DFT results

NiIn4 [Ccce] by DFT (PBEsol) → density of states within about 0.2 eV of the Fermi level 0.496 states/eV per atom